{"formula": "GeSe2", "sg": "P-3m1", "xc": "rVV10", "C33 [GPa]": 26.82, "C44 [GPa]": 6.44}
{"formula": "hexagonal tungsten(IV) sulfide (WS2)", "sg": "P63/mmc, No. 194", "case": "+2% biaxial (0001) strain at constant perpendicular cell length", "xc": "PBE+D3(BJ)", "low-frequency dielectric constant": 11.8}